Calculated properties

Hg₆S₃Se₂Te (space group R3m, No. 160) was studied in PBE0-1/3 (remark: doubtful: the k-mesh, or the interpolation on it, may be too coarse), where its calculated lowest direct band-gap energy E_dir equals 0.314 eV.

Al₂GaAs₂Sb (space group I4̄m2, No. 119) (under uniaxial strain of +1.5% in the [100] direction) was studied in DFT-HSE06, where its calculated lowest direct band-gap energy E_dir equals 1.622 eV.

Within DFT-PBEsol, MgB₂C₂ (space group Pnnm, No. 58) (external pressure of 20 GPa) is found to have a calculated lowest direct band-gap energy E_dir of 1.612 eV.

Within TM, GeHf3O8 (space group P2/m) is found to have a calculated lowest direct band-gap energy E_dir of 2.696 eV.